Computed values

r²SCAN+rVV10 run on clean (100) surface of TiN, reaction NiCp2 → C10H9Ni* + H* (by C-H scission, with the H going to the surface's N; NiCp2 = bis(cyclopentadienyl)nickel), surface cell area 1.16 nm² (remark: this method missed its lab check on barriers; a higher saddle may lie on the way; a lower path may exist) finished: transition-state energy (relative to the separated reactants) = -0.45 eV
r²SCAN+rVV10 run on α-cristobalite SiO2(101) with 4.9 single silanols per nm², reaction O-H* + Ru(tmm)(CO)3 → O-Ru(CO)3(tmm·H)* (Ru(tmm)(CO)3 = tricarbonyl(trimethylenemethane)ruthenium) at a full inhibitor layer of (dimethylamino)trimethylsilane (bound by SiMe3(NMe2) + H* → SiC3H9* + C2H7N; 2.5 per nm²), less one molecule per cell,, 1.63 nm² cell (remark: not checked against measurements) finished: transition-state energy (relative to the separated reactants) = 0.43 eV, activation barrier (from the adsorbed state) = 1.18 eV, shift of the transition-state energy by the inhibitor (inhibited less uninhibited surface, each at its best site) = -0.08 eV, reaction energy (from the separated reactants to the adsorbed products) = -0.68 eV
r²SCAN+rVV10 run on bare NiSi(010) slab cut from the Pnma cell with b as its shortest edge, reaction Ru(EtCp)2 → Ru(EtCp)* + EtCp* (Ru(EtCp)2 = bis(ethylcyclopentadienyl)ruthenium) at a full inhibitor layer of butanethiol (bound by BuSH → C4H9S* + H*; 4.4 per nm²), less one molecule per cell,, surface cell area 1.13 nm² (remark: not checked against measurements; from a constrained structure, not a true saddle; the reference layer relaxed to a lower form; the slab has a lower form) finished: transition-state energy (relative to the separated reactants) = 3.62 eV, activation barrier (from the adsorbed state) = 4.26 eV, shift of the transition-state energy by the inhibitor (inhibited less uninhibited surface, each at its best site) = 5.51 eV
HSE06-D3(BJ)//r²SCAN+rVV10 run on OH-terminated amorphous HfO2 (6.7 OH nm⁻²), reaction [C4H9S]* + Y(MeCp)3 → MeCp* + [C4H9S]Y(MeCp)2 (Y(MeCp)3 = tris(methylcyclopentadienyl)yttrium) at a full inhibitor layer of butanethiol (bound by BuSH + OH* → C4H9S* + H2O; 3.3 per nm²), surface cell area 1.19 nm² (remark: not checked against measurements; from a constrained structure, not a true saddle; one patch of a glass that a learned potential made) finished: transition-state energy (relative to the separated reactants) = 0.42 eV
r²SCAN+rVV10 run on uncovered cubic TaN(100) in a distorted form, reaction Mo(cht)(CO)3 → MoC10H8O3* (in which its C bonds to the surface's N; Mo(cht)(CO)3 = tricarbonyl(cycloheptatriene)molybdenum), surface cell area 1.54 nm² (remark: this method missed its lab check on barriers; a structure isn't fully relaxed; the ideal slab's distortion is peculiar to this cell) finished: transition-state energy (relative to the separated reactants) = -2.14 eV
rev-vdW-DF2//r²SCAN+rVV10 run on Co(0001) (clean surface), reaction C6H9* + H2 → hexyne + H* at a full inhibitor layer of 3-hexyne (bound by hexyne → C6H9* + ½ H2; 3.4 per nm²), surface cell area 1.47 nm² (remark: r2SCAN+rVV10 missed its lab check on layers' densities and losses; a higher saddle may lie on the way; a lower path may exist) finished: transition-state energy (relative to the separated reactants) = -0.29 eV, largest barrier from a minimum on the path itself = 0.26 eV
r²SCAN+rVV10 run on Rh(111) (clean surface), reaction [C6H5N]H* + Hf(NMe2)4 → [C6H5N]Hf(NMe2)3* + HNMe2 (Hf(NMe2)4 = tetrakis(dimethylamido)hafnium) at a full inhibitor layer of aniline (bound by aniline → C6H6N* + ½ H2; 3.0 per nm²), surface cell area 0.99 nm² (remark: not checked against measurements; r2SCAN+rVV10's magnetism here may be an artefact) finished: transition-state energy (relative to the separated reactants) = -0.25 eV, activation barrier (from the adsorbed state) = 0.86 eV, reaction energy (from the separated reactants to the adsorbed products) = -1.01 eV, reaction energy (from the separated reactants to the separated products) = -0.29 eV
r²SCAN+rVV10 run on Mo(110) (clean surface), reaction [C4H9S]* + InCp → C5H5* + [C4H9S]In (InCp = (cyclopentadienyl)indium) at a full inhibitor layer of butanethiol (bound by BuSH → C4H9S* + ½ H2; 5.9 per nm²), surface cell area 1.54 nm² (remark: not checked against measurements; a higher saddle may lie on the way; an unconfirmed saddle) finished: transition-state energy (relative to the separated reactants) = 1.98 eV, activation barrier (from the adsorbed state) = 2.26 eV